HSE predicts that palladium in an interstitial position in A-type La2O3 (remark: a lower state may be missing; less sure for a partly filled d or f shell; r2SCAN misplaces the host's 4f levels; the host's gap may be too narrow; this method missed its lab check) has a (0/2-) charge transition level above the VBM of 4.14 eV and a (0/2-) charge transition level below the CBM of 1.10 eV.